compound; system; functional; remark; result
amorphous In-Ga-Zn-O (In:Ga:Zn = 2:3:1); "In atom (bonded to 5 O; 3.53 Å from the defect) at interstitial H (charge -1; as H on metal; nearest metals Ga at 1.7 Å, Zn at 1.7 Å, Ga at 2.5 Å, In at 3.5 Å and In at 3.6 Å)"; r²SCAN; "such values missed their lab check, which had only other elements; a learned potential made the glass; usually not the lowest form at this charge; includes a lasting rearrangement of the glass"; "¹¹⁵In NQCC (C_Q) 272 MHz; asymmetry parameter of the nuclear quadrupole interaction 0.22"
amorphous In-Ga oxide (In:Ga = 1:2); In atom (bonded to 6 O at 2.10 to 2.22 Å), defect-free, quenched sample 6; HSE06 on r2SCAN geometries; "such values missed their lab check, which had only other elements; a learned potential made the glass"; ¹¹⁵In NQCC (C_Q) 132 MHz
amorphous InGaO_x (In/Ga = 1/1); "In atom (bonded to 6 O; 2.24 Å from the defect) at an O vacancy (charge +2; the missing O was bonded to 4 In; nearest metals In at 2.1 Å, In at 2.2 Å, In at 2.2 Å, In at 2.2 Å and Ga at 3.4 Å)"; LAK on r2SCAN geometries; "such values missed their lab check, which had only other elements; a learned potential made the glass"; ¹¹⁵In NQCC (C_Q) -154 MHz
amorphous InGaO_x (In/Ga = 3/1); "In atom (neighbours O at 2.11, 2.13, 2.20, 2.30 and 2.38 Å; H at 1.81 Å; nearest metal In at 3.22 Å; 1.81 Å from the defect) at an O vacancy holding two H (charge 0; as two H on metals; the missing O was bonded to 4 In; nearest metals In at 2.2 Å, In at 2.2 Å, In at 2.2 Å, In at 2.4 Å and In at 3.7 Å)"; HSE06 on r2SCAN geometries; "such values missed their lab check, which had only other elements; a learned potential made the glass"; "¹¹⁵In NQCC (C_Q) -249 MHz; asymmetry parameter of the nuclear quadrupole interaction 0.16"